DFT results

[r2SCAN+rVV10] AlTi₄N₃(0001) [P6₃/mmc] deposited on Sb₂Se₃(101) [Pnma] (remark: this method failed a lab check: work of separation): W_sep = 2.98 J m⁻²